First-principles data

the reaction RhCl(PF3)2* → RhCl(PF3)* + PF3* on Rh(211) precovered with 7.9 CH3 per nm², 1.78 nm² cell by RPBE//rev-vdW-DF2 (remark: the layer rearranges into a higher form than its reference, and a lower one may exist; a pose with a barely broken bond is lower; an adsorbed state may be short-lived; the search may have missed a lower arrangement of the layer; only an estimate, as no saddle converged; the reactant is unbound in this method, so this means little) → activation energy from the adsorbed reactant 0.13 eV
Ir(CH₂CHCH₂)(CO)₃* → Ir(CO)₃* + CH₂CHCH₂* on NH-precovered Ir(211) (7.7 NH/nm²), 1.82 nm² cell by r²SCAN+rVV10//rev-vdW-DF2 (remark: the same calculation in rev-vdW-DF2 missed its lab check on clean surfaces' barriers; an adsorbed state may be short-lived; it may split as it lands; the barrier may be far too high, as the path may not begin at the reactant's lowest pose) → activation energy from the adsorbed reactant 1.05 eV
the reaction Ru(acac)3* → Ru(CH3C(O)CHC(CH2)O)(acac)2* + H* on Ru(0001) precovered with 5.7 NH per nm², 1.59 nm² cell, acac: acetylacetonate by r²SCAN+rVV10//rev-vdW-DF2 (remark: the same calculation in rev-vdW-DF2 missed its lab check on clean surfaces' barriers) → activation energy from the adsorbed reactant 0.14 eV